compound; space group; case; theory; remark; result
AlWTiHf2N5; Imm2; +1% uniaxial strain along [010]; HLE17; -; calculated band gap 0.00 eV
MnPtNiSn intermetallic; F-43m; at 4 GPa; DFT (PBEsol); -; "lattice constant a 6.144 Å; density 12.24 g/cm³; mean distance to the nearest neighbour 2.660 Å"
Mg4LaGa3 intermetallic; P4/mmm; -; vdW-DF-C09; -; volume 22.4 Å³/atom
magnesium mercury selenide (Mg2HgSe3); C2/m; -; r2SCAN meta-GGA; -; volume 21.8 Å³/atom
Nb4Mo3Ni2 intermetallic; P-3m1; -; DFT (PBEsol); -; volume 15.3 Å³/atom
VPtAl intermetallic; P6_3/mmc; -; DFT-LDA; -; "density of states within about 0.2 eV of the Fermi level 1.225 states/eV per atom; largest spin moment on one atom 0.000 μB"
Ga6P2NSb3; P3m1; -; DFT (PBEsol); -; volume 22.6 Å³/atom
Sr3Pb3N2Bi2; P-3m1; at 4 GPa; mBEEF; -; volume 25.7 Å³/atom
Cd4Zn2Se5Te; P3m1; -; WC; doubtful: it includes the strain energy of another functional's geometry; energy of formation -0.52 eV/atom
In2GaAlN4; Imm2; -; r2SCAN meta-GGA; -; mean electron mass 0.15 m_e
TiCrP8; C2; -; DFT (PBEsol); -; volume 15.5 Å³/atom
AlSiSbN4; R3; -; MS2; doubtful: it includes the strain energy of another functional's geometry; energy of formation -0.22 eV/atom
SeOCl2; P21/m; at 2 GPa; BLYP+D3; -; calculated band gap 1.66 eV
TiTa2Mo5 intermetallic; I4/mmm; -; EAM (force field); -; lowest optical phonon at the zone centre (negative if imaginary) 93.83 cm⁻¹
V2FeNi5 intermetallic; Cmmm; -; r2SCAN meta-GGA; doubtful; net moment 0.23 μB/atom
Ce2CN2O2; P-3m1; -; PET-OMat-S (machine-learned potential); -; volume 15.9 Å³/atom